HfZrO4 [Pc], Ga on Hf's site next to interstitial H, polar orthorhombic phase, Hf and Zr in alternate (001) planes, charge +1, spin 1/2, about C1 symmetry, nucleus: Zr with 7 O at 2.04 to 2.28 Å, 2.14 Å from the atom with the most spin by PBEsol on HSE06 geometries (remark: a lower, rearranged state exists; the isotropic part is numerically unsure by about 3 MHz; the isotropic part lacks core polarization) -> ⁹¹Zr Fermi contact term A_iso 5.89 MHz
monoclinic ZrO2 [P21/c], Ge on Zr's site next to N on O's site, charge 0, spin 1/2, on the O site with 3 Zr at a mean 2.09 Å, about C1 symmetry, nucleus: Zr with 6 O at 2.03 to 2.27 Å and 1 N at 2.28 Å, 2.28 Å from the atom with the most spin by r2SCAN on HSE06 geometries (remark: this charge is never the stable one; the isotropic part is numerically unsure by about 3 MHz; the isotropic part lacks core polarization; in a test radical the isotropic part was over 25% off the all-electron value) -> ⁹¹Zr Fermi contact term A_iso 15.0 MHz